lattice diffusion of S in Ir was studied in r2SCAN+rVV10 (remark: the same calculation in r2SCAN missed its lab check), where its overall diffusion activation energy (migration plus any defect formation) equals 2.93 eV.
Ru diffusion along the bcc Mo Σ3[1$\bar{1}$0](112) STGB was studied in r2SCAN meta-GGA (remark: this method missed its lab check), where its activation enthalpy of diffusion in the [1$\bar{1}$0] direction, including any defect formation enthalpy equals 3.91 eV, its activation enthalpy of diffusion in the [11$\bar{1}$] direction, including any defect formation enthalpy equals 3.92 eV, its activation energy in the easiest direction minus the bulk value equals -0.02 eV and its lowest grain-boundary diffusion activation energy relative to bulk, including the segregation energy equals -0.45 eV.
Zn diffusion along the (11$\bar{2}$2)[1$\bar{1}$00] symmetric tilt grain boundary in hcp Ru was studied in DFT (PBEsol) (remark: the same calculation in r2SCAN missed its lab check), where its activation enthalpy of diffusion in the [1$\bar{1}$00] direction, including any defect formation enthalpy equals 4.27 eV, its activation enthalpy of diffusion in the [11$\bar{2}$$\bar{3}$] direction, including any defect formation enthalpy equals 3.75 eV, its activation energy in the easiest direction minus the bulk value equals -1.24 eV and its lowest grain-boundary diffusion activation energy relative to bulk, including the segregation energy equals -1.59 eV.
Within DFT (PBEsol), Pd diffusion in bulk Cu (remark: the same calculation in r2SCAN missed its lab check) is found to have an overall diffusion activation energy (migration plus any defect formation) of 2.20 eV.